Simulation summary

Compound  Case  Functional  Remark  ¹¹⁵In isotropic hyperfine coupling constant [MHz]  A_min(¹¹⁵In) (hyperfine principal value of smallest magnitude) [MHz]  ¹¹⁵In hyperfine interaction along the principal axis of second-strongest coupling [MHz]  Principal ¹¹⁵In hyperfine coupling constant of greatest magnitude [MHz]
amorphous InGaZnO4  In atom (neighbours O at 2.07, 2.13, 2.17, 2.19 and 2.22 Å; nearest metal Zn at 3.06 Å; 4.19 Å from the defect) at an O vacancy (charge +1; the missing O was bonded to 1 In and 3 Zn; nearest metals Zn at 2.0 Å, In at 2.1 Å, Zn at 2.2 Å, Zn at 2.5 Å and Zn at 3.4 Å)  r²SCAN  not checked against measurements; a learned potential made the glass; it may ionize in a larger cell; this method's Ga and In couplings were 30 to 70% too small in two measured radicals; the isotropic part lacks core polarization; this form is never the stable one in HSE06  130  129  130  132